{"formula": "Ir", "sg": "No. 225", "case": "Br bound to a monovacancy, Br at a site neighboring 12 Ir", "xc": "PBEsol on rescaled r2SCAN geometries", "remark": "not checked against measurements; the small cell strains the interstitial, raising its energy", "binding energy of interstitial bromine to the vacancy excluding ZPE (positive for attraction) [eV]": 8.52, "trapping energy of interstitial bromine at the vacancy (positive if trapping is favourable, including r2SCAN zero-point energy) [eV]": 8.57}